Calculated properties

monoclinic Na2ScNpS4 in P2/m, #10; r2SCAN meta-GGA; saturation magnetic polarisation J_s: 0.26 T
trigonal BaMgZn2Br8 in P-3, #147; r2SCAN+rVV10; average volume per atom: 28.5 Å³ per atom
triclinic NaPb2PuBr8 in P-1, #2; r2SCAN+U; closest Pu–Br contact distance: 2.89 Å; closest Pb–Br contact distance: 2.94 Å; closest Na–Br contact distance: 2.99 Å
tetragonal Mg2Rh5GeSi2 in P4/mbm, #127; r2SCAN meta-GGA; principal component of the electric field gradient at the magnesium site: 1.11 ×10²¹ V/m²; asymmetry parameter of the electric field gradient at Mg: 0.60; magnitude of the Mg quadrupole coupling constant: 5.33 MHz; max. NQR freq. (Mg): 1.51 MHz; principal component of the electric field gradient at the germanium site: 3.03 ×10²¹ V/m²; asymmetry parameter of the electric field gradient at Ge: 0.00
Ba2Mg4GaSn3 in P-4m2; r2SCAN meta-GGA; theoretical energy gap including spin-orbit interaction: 0.00 eV
tetragonal SrRu2Ge2B in P4/mmm, #123; r2SCAN meta-GGA; density of states at the Fermi level: 0.35 per eV per atom
tetragonal Ti10PtSb5 in I422, #97; r2SCAN meta-GGA; ⟨q_Bader⟩(Ti): 1.02 e; ⟨q_Bader⟩(Pt): -2.20 e; ⟨q_Bader⟩(Sb): -1.59 e
cubic Y4FeGa6Ge6 in Im-3m, #229; r2SCAN meta-GGA; second-order elastic constant C11: 122 GPa; second-order elastic constant C12: 61.0 GPa; second-order elastic constant C44: 43.7 GPa
monoclinic Li2ZnSnO4 in Pc, #7; r2SCAN meta-GGA; ΔE_f: -1.89 eV/atom
trigonal Ti3Rh2Zn in P-3m1, #164; r2SCAN meta-GGA; closest Ti–Rh contact distance: 2.57 Å; closest Ti–Zn contact distance: 2.71 Å
tetragonal Ti4GaSb in P4/mcc, #124; r2SCAN meta-GGA; compression modulus: 110 GPa
rhombohedral NaGdPo2 in R-3m, #166; r2SCAN+rVV10 shifted to the HSE06 gap; theoretical absorption onset relative to the band gap: 0.30 eV; direct absorption onset at α = 10 μm⁻¹: 2.50 eV; α_dir(589 nm): 3.7 per μm; ideal PCE at 0.5 μm absorber thickness (direct transitions only): 21.5 %
monoclinic Ba6As2NS in P21/c, #14; r2SCAN+rVV10; number of electrons in occupied 5p states per Ba atom: 6.0; DOS-weighted average of E − E_F over occupied Ba 5p states: -14.24 eV; number of electrons in occupied 4s states per As atom: 1.8; DOS-weighted average of E − E_F over occupied As 4s states: -10.08 eV; number of electrons in occupied 4p states per As atom: 4.8; DOS-weighted average of E − E_F over occupied As 4p states: -2.13 eV
monoclinic Bi5Ti2O12 in C2/m, #12; r2SCAN meta-GGA; crystal density: 8.28 g/cc
tetragonal YSc3Cu4 in P4/mmm, #123; r2SCAN meta-GGA; ⟨V_Bader⟩(Y): 15.8 Å3; ⟨V_Bader⟩(Sc): 11.9 Å3; ⟨V_Bader⟩(Cu): 22.9 Å3
Bi25O35(AsO4) in P1; r2SCAN meta-GGA; ΔE_f: -1.26 eV/atom
orthorhombic P3N3Cl3F3 in Cmc21, #36; r2SCAN+rVV10 shifted to the HSE06 gap; refractive index for 589 nm light polarised parallel to the a-axis: 1.68; index of refraction for b-polarized light (589 nm): 1.64; index of refraction along c at a wavelength of 589 nm: 1.65
orthorhombic HfPd5 in Cmmm, #65; r2SCAN meta-GGA; number of electrons in occupied 5d states per Hf atom: 2.6; DOS-weighted average of E − E_F over occupied Hf 5d states: -3.32 eV; number of electrons in occupied 4d states per Pd atom: 9.3; DOS-weighted average of E − E_F over occupied Pd 4d states: -2.90 eV
monoclinic CsThBS4 in P21/m, #11; r2SCAN with spin–orbit coupling; energy separation of the spin-split valence bands: 0.00 meV; valence-band spin-splitting coefficient α: 0.00 eV Å; spin-orbit-induced spin splitting in the conduction band: 0.00 meV; k-linear conduction-band spin-splitting coefficient: 0.00 eV Å
Ti3WMo2B4 in Amm2; r2SCAN meta-GGA; ⟨q_Bader⟩(Ti): 1.25 e; ⟨q_Bader⟩(W): 0.37 e; ⟨q_Bader⟩(Mo): 0.29 e; ⟨q_Bader⟩(B): -1.18 e
tetragonal Mg2RhBi in P4/mmm, #123; r2SCAN meta-GGA; plasma frequency: 6.88 eV; √⟨v_F²⟩: 10.4 ×10⁵ m/s; product of electrical resistivity ρ and carrier mean free path λ: 12.2 ×10⁻¹⁶ Ω m²; smallest principal plasma frequency: 5.60 eV; ħω_p (max): 7.43 eV; ρ_0λ along the best axis: 11.3 ×10⁻¹⁶ Ω m²
Cs2RbGaF6 in Fm-3m; r2SCAN with spin–orbit coupling; SO split-off energy: 0.032 eV; energy separation of the spin-split valence bands: 0.00 meV; valence-band spin-splitting coefficient α: 0.00 eV Å; spin-orbit-induced spin splitting in the conduction band: 0.00 meV; k-linear conduction-band spin-splitting coefficient: 0.00 eV Å
monoclinic NaSc(HPO4)2 in Cc, #9; HSE06 hybrid DFT; theoretical minimum direct energy gap: 7.15 eV; theoretical energy gap including spin-orbit interaction: 7.11 eV
orthorhombic La6IrGa2 in Amm2, #38; r2SCAN meta-GGA; number of electrons in occupied 4s states per Ga atom: 1.2; DOS-weighted average of E − E_F over occupied Ga 4s states: -5.68 eV; number of electrons in occupied 4p states per Ga atom: 2.2; DOS-weighted average of E − E_F over occupied Ga 4p states: -1.09 eV
tetragonal CaHfZn2 in P4/mmm, #123; r2SCAN meta-GGA; bare intraband plasma frequency ħω_p: 3.94 eV; smallest eigenvalue of the unscreened plasma frequency tensor: 2.41 eV; lowest plasmon energy ħω_pl: 13.36 eV; solar absorptivity of the opaque material: 45 %; VLT (10 nm film): 24 %; width of the hyperbolic frequency range: 0.09 eV
hexagonal BaZn3F9 in P6/mmm, #191; r2SCAN meta-GGA; magnitude of the Zn quadrupole coupling constant: 6.00 MHz; max. NQR freq. (Zn): 1.80 MHz
AgZn2AlO4 in I-42m; r2SCAN with spin–orbit coupling; energy separation of the spin-split valence bands: 40 meV; spin-orbit-induced spin splitting in the conduction band: 0.00 meV
ZrS2 in P21/m; HSE06 hybrid DFT; theoretical band gap: 1.84 eV; vs measured: ZrS2 (P-3m1): band gap = 1.82 eV
GeSe2 in Ibam; r2SCAN+rVV10; energy separation between the two highest valence bands: 0.16 eV
tetragonal Y5Ir2In in I4/mcm, #140; r2SCAN meta-GGA; number of electrons in occupied 5p states per In atom: 2.7; DOS-weighted average of E − E_F over occupied In 5p states: -1.58 eV
CsCo2PuCl8 in R32; r2SCAN+U+rVV10; separation of the two highest valence bands in the VBM spin channel: 0.22 eV; absolute VBM↑–VBM↓ separation: 1.12 eV
tetragonal Cs5HI4 in I4, #79; r2SCAN+rVV10; ⟨q_Bader⟩(Cs): 0.81 e; ⟨q_Bader⟩(H): -0.78 e; ⟨q_Bader⟩(I): -0.81 e